With r2SCAN+rVV10, we obtain for triclinic C16H24CoN2O14S2 [P-1] a nearest neighbours (Co–O) of 2.05 Å.
Calculations on monoclinic Ag2CuRhO4 [P2/m] with r2SCAN+U yield a nearest neighbours (Rh–O) of 1.97 Å, a nearest neighbours (Cu–O) of 1.99 Å and a nearest neighbours (Ag–O) of 2.02 Å.
Calculations on triclinic C8H6ClN3O [P-1] with r2SCAN+rVV10 yield a nearest neighbours (H–N) of 1.03 Å, a nearest neighbours (C–H) of 1.08 Å, a nearest neighbours (C–O) of 1.24 Å, a nearest neighbours (C–N) of 1.30 Å, a nearest neighbours (C–C) of 1.38 Å and a nearest neighbours (N–N) of 1.38 Å.
Calculations on BaCuSi [P213] with r2SCAN meta-GGA yield a nearest neighbours (Cu–Si) of 2.37 Å and a nearest neighbours (Ba–Cu) of 3.14 Å.
With r2SCAN+rVV10, we obtain for monoclinic Pb(SCN)2 [C2/c] a nearest neighbours (C–N) of 1.18 Å, a nearest neighbours (C–S) of 1.62 Å and a nearest neighbours (Pb–N) of 2.66 Å.
Calculations on triclinic Mg4Ag2ZnGa2 [P-1] with r2SCAN meta-GGA yield a nearest neighbours (Ga–Ga) of 2.54 Å, a nearest neighbours (Ag–Zn) of 2.75 Å, a nearest neighbours (Mg–Ag) of 2.77 Å and a nearest neighbours (Mg–Zn) of 2.78 Å.
With r2SCAN+rVV10, we obtain for monoclinic C16H12FeN8 [C2/c] a nearest neighbours (C–H) of 1.08 Å, a nearest neighbours (C–N) of 1.17 Å, a nearest neighbours (C–C) of 1.38 Å and a nearest neighbours (Fe–N) of 1.92 Å.
With r2SCAN meta-GGA, we obtain for orthorhombic MgRh5 [Cmmm] a nearest neighbours (Rh–Rh) of 2.65 Å and a nearest neighbours (Mg–Rh) of 2.69 Å.
With r2SCAN meta-GGA, we obtain for orthorhombic Hf5Ir2In4 [Pbam] a nearest neighbours (Hf–Ir) of 2.67 Å, a nearest neighbours (Ir–In) of 2.89 Å and a nearest neighbours (Hf–In) of 3.07 Å.
Calculations on orthorhombic NiMn2Se5 [Cmcm] with r2SCAN+rVV10 yield a nearest neighbours (Ni–Se) of 2.26 Å and a nearest neighbours (Mn–Se) of 2.47 Å.
Calculations on Ta3Mo2Ir [Cmmm] with r2SCAN meta-GGA yield a nearest neighbours (Ta–Mo) of 2.74 Å and a nearest neighbours (Ta–Ir) of 2.77 Å.
Calculations on monoclinic CaMo2O2(PO4)2 [C2/c] with r2SCAN+U yield a nearest neighbours (P–O) of 1.53 Å, a nearest neighbours (Mo–O) of 1.80 Å and a nearest neighbours (Ca–O) of 2.44 Å.